Formula	System	Functional	Remark	Result
methyl-terminated amorphous SiO<sub>2</sub> with residual OH (2.8 Si-CH<sub>3</sub> and 1.4 OH per nm²), a model of SiOCH	reaction C3H9Si* + HNMe2 → C5H15NSi + H* (HNMe2 = dimethylamine) at a full inhibitor layer of (dimethylamino)trimethylsilane (bound by SiMe3(NMe2) + H* → SiC3H9* + C2H7N; 0.7 per nm²), 1.45 nm² supercell	rev-vdW-DF2//r2SCAN+rVV10	r2SCAN+rVV10 missed its lab check on layers' densities and losses; one patch of a glass that a learned potential made; the slab may have a lower form	energy of the adsorbed products relative to the separated reactants 0.22 eV; overall energy change of reaction from isolated reactants to isolated products 0.94 eV; desorption energy of the gaseous by-product 0.73 eV
amorphous HfO2 with 6.7 F per nm²	reaction [C4H9S]* + MoO2Cl2 → Cl* + [C4H9S]MoO2Cl at a full inhibitor layer of butanethiol (bound by BuSH + F* → C4H9S* + HF; 4.2 per nm²), 1.19 nm² cell	optB88-vdW//r2SCAN+rVV10	not checked against measurements; one patch of a glass that a learned potential made; the slab has a lower form	energy of the adsorbed products relative to the separated reactants -0.85 eV; overall energy change of reaction from isolated reactants to isolated products 0.52 eV
(0001) surface of β-Si<sub>3</sub>N<sub>4</sub> bearing 6.0 Si-H bonds and 6.0 NH groups per square nanometer	reaction N-H* + HfCp(NMe2)3 → N-Hf(C5H5)(NMe2)2* + HNMe2 (HfCp(NMe2)3 = (cyclopentadienyl)tris(dimethylamido)hafnium), 1.50 nm² supercell	r2SCAN+rVV10	not checked against measurements	overall energy change of reaction from isolated reactants to isolated products 0.05 eV
amorphous TiO2 with 4.1 OH per nm², carrying the product of O-H* + RuCp2 → O-Ru(C5H5)* + CpH	reaction Ru(C5H5)* + H2 → RuH* + CpH, 1.46 nm² cell	HSE06-D3(BJ)//r2SCAN+rVV10	not checked against measurements; a structure isn't fully relaxed; one patch of a glass that a learned potential made; the reference surface relaxed to a lower form	overall energy change of reaction from isolated reactants to isolated products 3.18 eV
bare Co(0001) slab	reaction Hf(MeCp)2Me2 → Hf(MeCp)2Me* + Me* (Hf(MeCp)2Me2 = dimethylbis(methylcyclopentadienyl)hafnium), 1.47 nm² supercell	r2SCAN+rVV10	not checked against measurements	reaction energy to the adsorbed products relative to the separated reactants (annealed surface) -2.22 eV
bare Ru(0001) slab	reaction NiCp2 → C10H9Ni* + H* (by C-H scission; NiCp2 = bis(cyclopentadienyl)nickel) at a full inhibitor layer of aniline (bound by aniline → C6H6N* + ½ H2; 1.9 per nm²), less one molecule per cell,, 1.57 nm² supercell	optB88-vdW//r2SCAN+rVV10	not checked against measurements	energy of the adsorbed products relative to the separated reactants -3.27 eV
bare TiN(100)	reaction Co(CO)3(NO) → Co(CO)2(NO)* + CO*, 1.16 nm² cell	r2SCAN+rVV10	not checked against measurements; a structure isn't fully relaxed	reaction energy to the adsorbed products relative to the separated reactants (annealed surface) -2.21 eV
Si(100)-(2×1), with one H on each dimer atom, carrying the product of RuO4 → RuO3* + O* (with further changes of bonds, opening one of the surface's Si-Si bonds, with one of its O inserted into a bond of the surface)	reaction RuO(μ-O)2* + H2 → RuH(OH)(μ-O)2*, 1.18 nm² supercell	r2SCAN+rVV10	not checked against measurements; other bonds change too; the precursor's own reaction is doubtful; the reference surface relaxed to a lower form; the surface rearranged as it relaxed	energy of the adsorbed products relative to the separated reactants -1.37 eV
a-WO<sub>3</sub> with 4.1 OH/nm² (W native oxide model)	reaction Ru(EtCp)(dmpd) → C14H19Ru* + H* (by C-H scission; Ru(EtCp)(dmpd) = (2,4-dimethylpentadienyl)(ethylcyclopentadienyl)ruthenium), 1.46 nm² supercell	HSE06-D3(BJ)//r2SCAN+rVV10	not checked against measurements; its electronic state is in doubt; one patch of a glass that a learned potential made	reaction energy to the adsorbed products relative to the separated reactants (annealed surface) -0.21 eV
OH-terminated disordered RuO<sub>2</sub> layer on Ru(0001) at 3.8 OH/nm², modelling native ruthenium oxide	reaction Ru(chd)(CO)3 → Ru(chd)(CO)2* + CO (Ru(chd)(CO)3 = tricarbonyl(1,3-cyclohexadiene)ruthenium), 1.57 nm² supercell	rev-vdW-DF2//r2SCAN+rVV10	not checked against measurements; its electronic state is in doubt; one patch of a glass that a learned potential made	reaction energy between isolated reactants and isolated products, surface annealed -0.05 eV
bare Cu(111) slab	reaction [C4H3S]* + Ru(tmm)(CO)3 → [C4H3S]Ru(tmm)(CO)2* + CO (Ru(tmm)(CO)3 = tricarbonyl(trimethylenemethane)ruthenium) at a full inhibitor layer of thiophene (bound by thiophene → C4H3S* + ½ H2; 4.7 per nm²), less one molecule per cell,, 1.48 nm² supercell	r2SCAN+rVV10	not checked against measurements	energy of the adsorbed products relative to the separated reactants 0.82 eV
bare W(110) slab	reaction MoCl5 → MoCl5* (between the inhibitors) at a full inhibitor layer of butanethiol (bound by BuSH → C4H9S* + ½ H2; 6.1 per nm²), less one molecule per cell,, 1.48 nm² supercell	r2SCAN+rVV10	not checked against measurements; the inhibitors move aside, over an unknown barrier; the reference layer relaxed to a lower form	energy of the adsorbed products relative to the separated reactants -4.31 eV
hydroxylated monoclinic ZrO2(-111), with 4.5 bridging OH per nm²	reaction O-H* + Ru(cymene)(chd) → O-Ru(chd)(cymene·H)* (Ru(cymene)(chd) = (1,3-cyclohexadiene)(p-cymene)ruthenium), 1.33 nm² cell	ωB97M-V//r2SCAN+rVV10	not checked against measurements	energy of the adsorbed products relative to the separated reactants 0.09 eV
ZnO(0001) (wurtzite, hydroxylated, bridging OH 5.6/nm²)	reaction [C6H6N]* + Hf(NMe2)4 → NMe2* + [C6H6N]Hf(NMe2)3 (Hf(NMe2)4 = tetrakis(dimethylamido)hafnium) at a full inhibitor layer of aniline (bound by aniline + OH* → C6H6N* + H2O; 4.9 per nm²), less one molecule per cell,, 1.44 nm² supercell	r2SCAN+rVV10	not checked against measurements; a surface atom is drawn up, over an unknown barrier; other bonds change too; the polar slab has an unscreened field	overall energy change of reaction from isolated reactants to isolated products 3.17 eV
bare NiSi(010), in the setting Pnma, whose b is the shortest axis	reaction MoCl5 → MoCl4* + Cl* at a full inhibitor layer of butanethiol (bound by BuSH → C4H9S* + H*; 4.4 per nm²), less one molecule per cell,, 1.13 nm² cell	rev-vdW-DF2//r2SCAN+rVV10	not checked against measurements; the reference layer relaxed to a lower form; the slab has a lower form	energy of the adsorbed products relative to the separated reactants -1.42 eV
OH-terminated wz-CoO(0001), 5.7 bridge-bonded OH per nm², a model for cobalt's native oxide	reaction Mo(PhEt)2 → Mo(PhEt)* + PhEt (Mo(PhEt)2 = bis(ethylbenzene)molybdenum), 1.40 nm² supercell	r2SCAN+rVV10	not checked against measurements	energy of the adsorbed products relative to the separated reactants -1.23 eV; overall energy change of reaction from isolated reactants to isolated products -0.40 eV; desorption energy of the gaseous by-product 0.83 eV
bare Mo(110) slab	reaction MoF6 → MoF4* + F* + F* at a full inhibitor layer of butanal (bound by butanal → C4H7O* + ½ H2; 5.9 per nm²), 1.54 nm² supercell	rev-vdW-DF2//r2SCAN+rVV10	not checked against measurements; the inhibitors move aside, over an unknown barrier	energy of the adsorbed products relative to the separated reactants -1.93 eV
pristine cubic TaN(100), distorted	reaction Ru(EtCp)(dmpd) → C14H19Ru* + H* (by C-H scission, with the H going to the surface's N; Ru(EtCp)(dmpd) = (2,4-dimethylpentadienyl)(ethylcyclopentadienyl)ruthenium), 1.54 nm² supercell	RPBE//r2SCAN+rVV10	not checked against measurements; a structure isn't fully relaxed; its electronic state is in doubt; the ideal slab's distortion is peculiar to this cell	reaction energy to the adsorbed products relative to the separated reactants (annealed surface) 0.84 eV
amorphous InGaZnO4 with 6.9 OH per nm²	reaction O-H* + Hf(OtBu)4 → O-Hf(OtBu)3* + tBuOH (Hf(OtBu)4 = tetrakis(tert-butoxo)hafnium), 2.33 nm² cell	ωB97M-V//r2SCAN+rVV10	not checked against measurements; one patch of a glass that a learned potential made; the slab has a lower form	energy of the adsorbed products relative to the separated reactants -2.71 eV; overall energy change of reaction from isolated reactants to isolated products -2.11 eV; desorption energy of the gaseous by-product 0.60 eV
bare C54 TiSi<sub>2</sub>(001) surface	reaction HfCp(OMe)3 → Hf(C5H5)(OMe)2* + OMe* (HfCp(OMe)3 = (cyclopentadienyl)trimethoxohafnium), 1.57 nm² supercell	rev-vdW-DF2//r2SCAN+rVV10	not checked against measurements; other bonds change too; the slab has a lower form	energy of the adsorbed products relative to the separated reactants -3.29 eV
bare Rh(111) slab	reaction Hf(NMe2)4 → C8H23HfN4* + H* (by C-H scission; Hf(NMe2)4 = tetrakis(dimethylamido)hafnium), 0.99 nm² supercell	optB88-vdW//r2SCAN+rVV10	not checked against measurements; its electronic state is in doubt; r2SCAN+rVV10's magnetism here may be an artefact	energy of the adsorbed products relative to the separated reactants -3.56 eV
a-Al<sub>2</sub>O<sub>3</sub> slab with 7.2 surface OH per nm²	reaction O-[C5H10F3Si]* + MoCl5 → O-MoCl4* + [C5H10F3Si]Cl at a full inhibitor layer of (dimethylamino)dimethyl(3,3,3-trifluoropropyl)silane (bound by SiMe2(C2H4CF3)(NMe2) + H* → SiC5H10F3* + C2H7N; 1.8 per nm²), 1.11 nm² supercell	rev-vdW-DF2//r2SCAN+rVV10	not checked against measurements; one patch of a glass that a learned potential made; other bonds change too; the slab has a lower form	energy of the adsorbed products relative to the separated reactants -0.77 eV; overall energy change of reaction from isolated reactants to isolated products -0.94 eV
amorphous MoO<sub>3</sub> with 4.1 × 10¹⁴ OH/cm² (model of Mo native oxide)	reaction [C5H4N]H* + MoO2Cl2 → [C5H4N]MoO2Cl* + HCl at a full inhibitor layer of pyridine (bound by pyridine → C5H4N* + H*; 2.0 per nm²), 1.46 nm² supercell	rev-vdW-DF2//r2SCAN+rVV10	not checked against measurements; a structure isn't fully relaxed; one patch of a glass that a learned potential made	overall energy change of reaction from isolated reactants to isolated products -0.56 eV
bare NiAl(110)	reaction Hf(MeCp)2Me(OMe) → Hf(MeCp)2Me* + OMe* (Hf(MeCp)2Me(OMe) = methoxo(methyl)bis(methylcyclopentadienyl)hafnium), 0.92 nm² cell	rev-vdW-DF2//r2SCAN+rVV10	not checked against measurements	reaction energy to the adsorbed products relative to the separated reactants (annealed surface) -0.34 eV